When CdGeO<sub>3</sub> (cadmium metagermanate) (C2/c, #15) is calculated with HSE06 hybrid DFT, the calculated minimum direct energy gap is 3.48 eV, the ρ is 5.87 g/cm^3 and the energy relative to competing phases is 1 meV atom⁻¹. In experiments on CdGeO3 (C2/c), the density is 5.7 g/cm³ (diopside type, direct density measurement).
We ran HSE06 hybrid DFT on ScUO4 (I41/amd) and found that its calculated minimum direct energy gap is 2.65 eV.